| Formula | Space group | Case | Theory | Remark | Result |
|---|---|---|---|---|---|
| CaPd2Zn2 | P4/mbm | In substituting for Pd, 1 in 12 | r2SCAN | - | lattice constant a 7.537 Å; lattice constant c 2.980 Å; mean distance from the doped site to its 12 nearest neighbours 2.957 Å; change in volume per atom 2.079 % |
| Ti2Cr | I4/mmm | (101) surface, 5.8 Å film | r2SCAN | - | surface energy 2.47 J/m2 |
| Sn3TiS6Se2 | C2, No. 5 | iodine incorporated on the selenium sublattice, substitution level 1/4 | PET-OMAD-S (machine-learned potential) | - | substitution energy -0.46 eV |
| (100)-oriented MgBa2F6 surface | I4/mmm, No. 139 | 4.0 Å slab | HSE06 | - | ionization potential 9.49 eV |
| YMnSiN | - | (100) film, about 7 Å thick (on the ordered crystal's own axes), with Fe for the outermost Mn | HISS | - | theoretical band gap 0.00 eV |
| La2YScO6 | P21/c | (010) surface, 5.9 Å film | TASK | - | ionization potential 5.18 eV |
| ZrPd14Au | P4/mmm | neutral Pd vacancy (site 3 of 5), 32-atom cell, from the pure elements | r²SCAN+rVV10 | - | formation energy 1.71 eV |
| VSn3S8 | R-3m | neutral Cu interstitial, 24-atom cell | PBEsol+DMFT | - | largest lasting moment of a d shell in the paramagnet 1.623 μB; largest instantaneous moment of a d shell 2.164 μB |
| InPd7 | - | (100) slab, ~8 Å thick | HISS | - | theoretical band gap 0.00 eV |
| Sn3Fe2V | Cmmm, No. 65 | - | r2SCAN | - | magnetic moment 1.04 μB/atom |
| BaAu2AgGa | I-4m2 | - | PET-OMAD-S (machine-learned potential) | - | bulk modulus 67 GPa |
| Cu2ZnSnS4 | I-42m | Mn substituting for Cu, 1 in 8 | r2SCAN | - | substitution energy -0.34 eV |
| (11-20)-oriented Ga2Zn2SrBa2 surface | R-3m, No. 166 | 9.0 Å slab | PET-OMat-S (machine-learned potential) | - | surface energy 0.45 J/m2 |
| MoWTa3 | C2/m, No. 12 | - | EAM (force field) | - | volume 17.0 Å³/atom |
| Al5InSc6 | C2/m, No. 12 | silicon incorporated on the aluminum sublattice (site 3 of 3), substitution level 1/10 | LDA | doubtful: it includes the strain energy of another functional's geometry | substitution energy -0.17 eV |
| (110)-oriented PdSc2Mg2 surface | I4/mmm, No. 139 | 6.9 Å slab | PBEsol | doubtful | density of states within about 0.2 eV of the Fermi level 0.921 states/eV per atom |
| (100)-oriented Ag2GeSSe2 surface | Cmc21, No. 36 | 18.2 Å slab | r2SCAN | - | surface energy 0.13 J/m2 |
| MnTl2Cl2Br4 | I4/mmm, No. 139 | neutral chlorine interstitial, calculated in a cell of 36 atoms | TASK | - | largest spin moment on one atom 3.542 μB |
| (110)-oriented Co2RhRb2S4 surface | Fmmm, No. 69 | 4.9 Å slab | r²SCAN+rVV10 | doubtful: it includes the strain energy of another functional's geometry | surface energy 0.83 J/m2 |
| GaLaN2 | P3121, No. 152 | - | SOGGA | - | formation energy -1.01 eV/atom |
| alpha-strontium cyanamide | - | selenium incorporated on the nitrogen sublattice (site 1 of 2), substitution level 1/16 | r²SCAN+D3(BJ)-ATM | - | net spin moment of the cell 1 μB; largest spin moment on one atom 0.147 μB |
| Ni5AgTe8 | I-4m2, No. 119 | neutral missing tellurium atom (next to 1 Ag and 3 Ni), calculated in a cell of 28 atoms | HSEsol | - | density of states within about 0.4 eV of the Fermi level 0.420 states/eV per atom |
| InZnPd2 | P4/mmm, No. 123 | magnesium incorporated on the indium sublattice, substitution level 1/8 | r²SCAN+D3(BJ) | - | density of states within about 0.4 eV of the Fermi level 0.358 states/eV per atom |
| SnHfCd2O6 | P21/c, No. 14 | - | r2SCAN | - | theoretical band gap 2.61 eV |